crystal; case; method; average Al–O bond length over 2 bonds to the defect Al [Å]; net integrated spin magnetization [μ_B]
monoclinic zirconia; Al_Zr, C1 geometry, q = -1; r2SCAN meta-GGA; 1.899; 0